First-principles data

formula  space group  case  theory  surface energy [J/m2]
Sc4TeS2(100) surface  Cmcm, orthorhombic  terminated by Sc4TeS2 over Sc4TeS2  r²SCAN  1.19
Nb2Te(001) surface  P4/nmm, tetragonal  terminated by Te over Nb  r²SCAN+rVV10  0.26
Sc6Sb5Se(010) surface  C2/m, monoclinic  terminated by Sc2Sb2 over Sc2SbSe  r²SCAN  1.12
SrAs3(001) surface  C2/m, monoclinic  terminated by Sr over As  r²SCAN+rVV10  0.55
inverse spinel NiGa2O4(001) surface  P4_122, tetragonal  terminated by a half-occupied layer of Ga over NiGaO4  r²SCAN+U  1.66
Fe3Ge4(31-2) surface  C2/m, monoclinic  terminated by Ge over Fe  r²SCAN  1.32
Ba3CoRu2O9  Cmcm  (001) surface, ending in half a plane of Co over BaO3  r²SCAN+U  1.02
Cu2GaF6  Pnnm  (100) surface, ending in 2 F over F  r²SCAN  0.37
Zr5Al3C  P63/mcm  (10-10) surface, ending in Al over Zr  r²SCAN  1.71
Ba5Mg2(021) surface  Ibam, orthorhombic  terminated by Ba over Ba and BaMg2  r²SCAN  0.34
Y3ZrZn4(201) surface  P4/mmm, tetragonal  terminated by a half-occupied layer of Y over Zn, Y, Zn and Zr  r²SCAN  1.47
Sm3Os(001) surface  Pnma, orthorhombic  terminated by 2 Sm over Sm  r²SCAN  1.19
Ba5Ru2O9(O2)  C2/c, monoclinic  (001) surface, terminated by a half-occupied layer of O over Ba and O  r²SCAN  0.71
Y2(SO4)3(0001) surface  R-3c, rhombohedral  terminated by Y over 3 O  r²SCAN  0.93
C6H8Cl2CuN2(20-1) surface  C2/m, monoclinic  terminated by Cl over 2 H  r²SCAN+rVV10  0.20
Y2IrAgC(001) surface  P4/mmm, tetragonal  terminated by a half-occupied layer of IrAg over Y2C  r²SCAN  2.03
MnSeO3(011) surface  P2_1/c, monoclinic  terminated by O over Mn and SeO2  r²SCAN+U  0.30
Ca2SnS4  Pnma  (010) surface, ending in half a plane of Ca over S  r²SCAN+rVV10  0.73
Ti3SnC(010) surface  Cmcm, orthorhombic  terminated by Sn over 2 Ti  r²SCAN  1.73
ordered Cd0.25Zn0.75Te(100) surface  P-43m, cubic  terminated by a half-occupied layer of Zn over 2 Te  r²SCAN+rVV10  0.50
ThRhSb(100) surface  F-43m, cubic  terminated by a half-occupied layer of Rh over ThSb  r²SCAN+rVV10  1.33
CsCl-type CoSi  Pm-3m  (110) surface, ending in CoSi over CoSi  r²SCAN  1.02
ilmenite-type CaSnO3(0001) surface  -  terminated by Ca over 3 O  r²SCAN  0.93
LaNiBi(100) surface  F-43m, cubic  terminated by a half-occupied layer of Ni over LaBi  r²SCAN  0.84